Calculated properties

PBEsol ΔSCF on r2SCAN+rVV10 geometries run on (2×2)-O_hcp/Ru(0001) at θ_O = 0.25, Cl atom (in Cl2Si; bonded to Si) of reacted SiHCl3 (split into Cl2Si (on O and Ru), H (on Ru) and Cl (on Ru)), θ = 0.99 nm⁻² (remark: its lab check passed, but had no case like this; other products may be lower) finished: core-level Cl 2p3/2 binding energy (from the Fermi level, calibrated to one measured line) = 198.79 eV
DD-r2SCAN run on InGaZnO4 (P2/m), rhenium on the gallium site (Re_Ga), cation-ordered structure, total magnetic moment 0 μB for q = +4 and 1 μB for q = +3 (remark: an unsure charge correction) finished: transition level above valence band (+4/+3) = 1.03 eV, transition level below conduction band (+4/+3) = 3.05 eV
scalar-relativistic r2SCAN run on pair of neutral Li and Ir atoms in vacuum, lowest electronic state found, relative to the separated-atom limit (remark: not checked against measurements; lacks spin-orbit coupling, which matters here) finished: interaction energy (0.7 Å apart) = 120.5 eV, interaction energy (0.8 Å apart) = 71.69 eV, interaction energy (0.9 Å apart) = 42.96 eV, interaction energy (1 Å apart) = 25.91 eV, interaction energy (1.1 Å apart) = 15.84 eV, interaction energy (1.2 Å apart) = 9.949 eV
r2SCAN run on Al, substitutional zirconium atom (Zr_Al) (remark: the same calculation in PBEsol missed its lab check) finished: isotropic principal value of the elastic dipole (positive if it expands the crystal) = 5.3 eV